Simulation summary

With PBE, we obtain for Fe2CoPt2MnNi2 (C2/m) an average distance between Ni and its 12 nearest neighbours of 2.628 angstrom and an average distance between Mn and its 12 nearest neighbours of 2.628 angstrom.